Simulation summary

r²SCAN+rVV10 predicts that GeSTe [P$\bar{3}$m1] has a ρ of 5.45 g/cc, a decomposition energy ΔE$_{d}$ (compound minus competing phases) of 211 meV/atom, a cohesion energy of 3.23 eV/atom and a DOS(E$_{F}$) of 0.65 per eV per atom. Experiment gives GeSTe (β) a density of 4.7 g/cm³ (after shock compression). r²SCAN+rVV10 predicts that AsFTi$_{2}$ [R$\bar{3}$m] has a ρ of 5.25 g/cc, a decomposition energy ΔE$_{d}$ (compound minus competing phases) of 378 meV/atom, a cohesion energy of 4.98 eV/atom and a DOS(E$_{F}$) of 0.49 per eV per atom. r2SCAN predicts that Cr$_{2}$Ge [I4/mmm] has a ρ of 6.78 g/cc, a decomposition energy ΔE$_{d}$ (compound minus competing phases) of 57 meV/atom and a cohesion energy of 3.57 eV/atom. r2SCAN predicts that Ba$_{3}$HfSe$_{5}$ [C2/c] has a ρ of 5.72 g/cc, a decomposition energy ΔE$_{d}$ (compound minus competing phases) of 62 meV/atom and a cohesion energy of 4.87 eV/atom. r2SCAN gives K3BaNb4O12 [Im-3m] a ρ of 5.21 g/cc, a decomposition energy ΔE$_{d}$ (compound minus competing phases) of 0 meV/atom, a cohesion energy of 6.10 eV/atom and a DOS(E$_{F}$) of 0.15 per eV per atom. r2SCAN predicts that SrGaSn5 [R3m] has a ρ of 5.52 g/cc, a decomposition energy ΔE$_{d}$ (compound minus competing phases) of 26 meV/atom, a cohesion energy of 3.24 eV/atom and a DOS(E$_{F}$) of 0.07 per eV per atom. r2SCAN gives Mo3N4 [Cmcm] a ρ of 7.63 g/cc, a cohesion energy of 5.68 eV/atom and a DOS(E$_{F}$) of 0.181 per eV per atom. r2SCAN gives O$_{3}$Sr$_{4}$ [P$\bar{3}$m1] a ρ of 4.45 g/cc, a decomposition energy ΔE$_{d}$ (compound minus competing phases) of 51 meV/atom, a cohesion energy of 4.74 eV/atom and a DOS(E$_{F}$) of 0.15 per eV per atom.